r2SCAN predicts that the (101) surface of YbSn (P4/mmm) (ending in YbSn over YbSn) has a tensile surface stress averaged over directions of 1.2 N/m.
r2SCAN+rVV10 gives a self-trapped electron in C10H8Cl4O6Pb (C2/c) (remark: the carrier may be free) a trapping energy of 0.92 eV, a level below conduction band of 1.90 eV and a distortion energy of 0.98 eV.
HSE06 predicts that B on Al's site next to C on N's site in wurtzite AlN (P63mc) (remark: B_Al–C_N(+5) has rearranged away from the named sites; B_Al–C_N(+5) may not be converged; shallow levels aren't counted) has a highest stable charge of 5 e.
r2SCAN gives a (100)-oriented surface of columbite Nb2CaO6 (outermost layer O, subsurface Nb, from the bulk band edges) an ionization energy of 8.22 eV.